Simulation summary

* dehydrated a-SiO2 (1.4 free OH nm⁻², strained and exposed Si), reaction Ge2H6 → GeH3* + GeH3* (opening one of the surface's Si-O bonds), 1.45 nm² surface unit cell: rev-vdW-DF2//r2SCAN+rVV10 (remark: r2SCAN+rVV10 missed its lab check on barriers; one patch of a glass that a learned potential made; the slab has a lower form) activation barrier (from the adsorbed state) 1.18 eV, transition-state energy (relative to the separated reactants) 0.71 eV